DFT results

H_i in a-In-W-Zn-O (In:W:Zn = 3:1:2), sample-averaged value by HSE06 (relaxed in HSE06) + transition-state theory with r2SCAN prefactors (remark: a learned potential made the glass; the activation energy is too high, to judge by measurements on In-Ga-Zn oxides) → log10 diffusion coefficient (cm²/s) of the defect with charge +1 at T = 100 °C -17.7, log10 diffusion coefficient (cm²/s) of the defect with charge +1 at T = 200 °C -14.3, log10 diffusion coefficient (cm²/s) of the defect with charge +1 at T = 300 °C -12.2, log10 diffusion coefficient (cm²/s) of the defect with charge +1 at T = 400 °C -10.7
H_i in a-In-Ga-Zn-O (In:Ga:Zn = 2:2:1), 168-atom cell, configuration 7 by HSE06 + transition-state theory with r2SCAN prefactors (remark: a learned potential made the glass; the activation energy is too high, to judge by measurements) → log10 diffusion coefficient (cm²/s) of the defect with charge +1 at T = 100 °C -15.5, log10 diffusion coefficient (cm²/s) of the defect with charge +1 at T = 200 °C -12.6, log10 diffusion coefficient (cm²/s) of the defect with charge +1 at T = 300 °C -10.7, log10 diffusion coefficient (cm²/s) of the defect with charge +1 at T = 400 °C -9.4
interstitial H in amorphous In-Ga-Zn oxide (In:Ga:Zn = 1:3:6), 154-atom sample no. 7 by DD-PBE0 + transition-state theory with r2SCAN prefactors (remark: a learned potential made the glass; the activation energy is too high, to judge by measurements) → common logarithm of the defect's effective diffusion coefficient in cm² s⁻¹, 100 °C, EF = EC, trapping at charge -1 included -21.2, common logarithm of the defect's effective diffusion coefficient in cm² s⁻¹, 200 °C, EF = EC, trapping at charge -1 included -16.8, common logarithm of the defect's effective diffusion coefficient in cm² s⁻¹, 300 °C, EF = EC, trapping at charge -1 included -14.1, common logarithm of the defect's effective diffusion coefficient in cm² s⁻¹, 400 °C, EF = EC, trapping at charge -1 included -12.1
V_O defect in amorphous Ga-Zn oxide, Ga/Zn = 2/1, 168-atom cell, configuration 2 by HISS + transition-state theory with r2SCAN prefactors (remark: a learned potential made the glass; not checked against measurements) → common logarithm of the defect's effective diffusion coefficient in cm² s⁻¹, 100 °C, EF = EC, trapping at charge 0 included -39.8
interstitial H in amorphous In-Ga-Mg oxide (In:Ga:Mg = 1:1:1), 154-atom sample no. 2 by HSE06 + transition-state theory with r2SCAN prefactors (remark: a learned potential made the glass; the activation energy is too high, to judge by measurements on In-Ga-Zn oxides) → common logarithm of the defect's effective diffusion coefficient in cm² s⁻¹, 100 °C, EF = EC, trapping at charge -1 included -15.1, common logarithm of the defect's effective diffusion coefficient in cm² s⁻¹, 200 °C, EF = EC, trapping at charge -1 included -12.5, common logarithm of the defect's effective diffusion coefficient in cm² s⁻¹, 300 °C, EF = EC, trapping at charge -1 included -10.8, common logarithm of the defect's effective diffusion coefficient in cm² s⁻¹, 400 °C, EF = EC, trapping at charge -1 included -9.7
an O vacancy in amorphous In-Zn oxide (In:Zn = 1:1), 162-atom sample no. 6 by HISS + transition-state theory with r2SCAN prefactors (remark: a learned potential made the glass; not checked against measurements) → log10 diffusion coefficient (cm²/s) of the defect with charge +2 at T = 100 °C -19.5, log10 diffusion coefficient (cm²/s) of the defect with charge +2 at T = 200 °C -15.5, log10 diffusion coefficient (cm²/s) of the defect with charge +2 at T = 300 °C -12.9
V_O in amorphous In-Ga-Zn-O (In:Ga:Zn = 5:1:6 at. ratio), 162-atom cell, configuration 2 by HSE06 + transition-state theory with r2SCAN prefactors (remark: a learned potential made the glass; not checked against measurements; corrected for the glass's own relaxation) → log10 diffusion coefficient (cm²/s) of the defect with charge +2 at T = 100 °C -20.3, log10 diffusion coefficient (cm²/s) of the defect with charge +2 at T = 200 °C -16.0
H_i in a-In-Ga-Zn-O (In:Ga:Zn = 5:1:3), 168-atom cell, configuration 1 by HISS + transition-state theory with r2SCAN prefactors (remark: a learned potential made the glass; the activation energy is too high, to judge by measurements) → log10 diffusion coefficient (cm²/s) of the defect with charge +1 at T = 100 °C -17.5, log10 diffusion coefficient (cm²/s) of the defect with charge +1 at T = 200 °C -14.1, log10 diffusion coefficient (cm²/s) of the defect with charge +1 at T = 300 °C -12.0, log10 diffusion coefficient (cm²/s) of the defect with charge +1 at T = 400 °C -10.4